DFT results

step N2O* → NO* + N* on hfac-precovered Rh(111) (1.3 hfac/nm²), 1.57 nm² cell, hfac: hexafluoroacetylacetonate by rev-vdW-DF2 → nitrogen–nitrogen distance in the transition structure (bond being broken) 1.60 Å, TS imaginary mode frequency with a frozen slab (absolute value) 333 1/cm, net QTAIM charge on the adsorbate in the transition state -0.89 e, ΔZPE‡ (forward) -0.04 eV